Calculated properties

r2SCAN with HSE06 band edges run on Al2Ca3Si3O12 (Ia-3d, cubic), substitutional boron on the silicon site (B_Si) (remark: further charges may be stable) finished: charge-state transition level (1+/0) referenced to the VBM = 1.21 eV, charge-state transition level (1+/0) under the CBM = 5.86 eV, charge-state transition level (0/1-) referenced to the VBM = 1.88 eV, charge-state transition level (0/1-) under the CBM = 5.18 eV
HSE06 hybrid DFT run on Tb3ONSe2 (C2/m, monoclinic), substitutional arsenic on the selenium site (As_Se), 4i site at (0.37, 0, 0.53) (remark: 4f levels left out) finished: charge-state transition level (2+/1+) referenced to the VBM = 0.04 eV, charge-state transition level (2+/1+) under the CBM = 2.90 eV, charge-state transition level (1+/0) referenced to the VBM = 1.13 eV, charge-state transition level (1+/0) under the CBM = 1.80 eV, charge-state transition level (0/1-) referenced to the VBM = 1.21 eV, charge-state transition level (0/1-) under the CBM = 1.73 eV